We ran optB86b-vdW on r2SCAN geometries on Li solute in Mo (molybdenum) (Im-3m, no. 229) (remark: the same calculation in r2SCAN missed its lab check on differences between solutes) and found that its equilibrium activation energy of diffusion by vacancies, from its most stable site is 4.11 eV.
We ran r2SCAN meta-GGA on H_i in a-InGaZnO4 (averaged over sites) (remark: a learned potential made the glass; not checked against measurements; the RPA puts such levels lower in energy; some of its traps are shallow in r2SCAN, and may ionise in a larger cell) and found that its transition level below conduction band (+1/-1) is -0.88 eV and its transition level below conduction band (+1/-1, after any downhill hop at each charge) is -0.89 eV.